We ran r²SCAN on a nitrogen–nitrogen defect pair (N_O–N_O) in rutile stannic oxide (charge -1, Cs but nearly C2h symmetry, local vibrational mode: the highest of 2, mainly a stretch of Sn-N) (remark: its lab check passed, but had no case like this) and found that its wave number within the harmonic approximation is 838 cm⁻¹, its harmonic LVM frequency (defect nitrogen pair as ¹⁵N¹⁵N instead of ¹⁴N¹⁴N) is 816 cm⁻¹ and its harmonic wavenumber ν̃ with a nearby oxygen-16 atom replaced by oxygen-18 is 834 cm⁻¹.

When the band of the antisymmetric Si-C stretch of CH3 bonded to Mo and Si (one mode per cell) at the reacting site after the step SiHMe3 → SiMe3* + H* on bare Mo(110) (1.1 nm² cell) is calculated with rev-vdW-DF2 (remark: not checked against measurements; the product may have lower forms), the out-of-plane IR intensity per cell is 0.0 km/mol.

When an In atom (with a share of the trapped electrons; neighbours O at 2.06, 2.09 and 2.13 Å; nearest metal Zn at 2.72 Å; 1.82 Å from the defect) at an O vacancy holding one H (charge -1; as H on metal; the missing O was bonded to 1 In and 2 Zn; nearest metals Zn at 1.6 Å, Zn at 1.8 Å, In at 1.8 Å, Zn at 2.8 Å and In at 2.9 Å) in amorphous In-Ga-Zn oxide (In:Ga:Zn = 1:1:4) is calculated with HSE06 on r²SCAN geometries (remark: such values missed their lab check, which had only other elements; a learned potential made the glass; metals trap two of the electrons, and in HSE06 such forms are almost never as stable as charge +1), the C_Q(¹¹⁵In) is -195 MHz and the asymmetry parameter η of the electric field gradient tensor is 0.71.

When an orthorhombic (Pca2_1) Hf0.5Zr0.5O2(001) ferroelectric capacitor with Ti-terminated TiN(111) electrodes at zero bias (8 cation planes thick, ordered alloy, rock-salt TiN strained to fit the film, abrupt single-domain model, polarization counted from cubic fluorite, with Hf in place of all the outermost cations at its top interface, polarized toward the top interface) is calculated with r²SCAN+rVV10 (remark: not checked against measurements), the fraction of the bulk out-of-plane polarization retained at the center of the film is 100 %.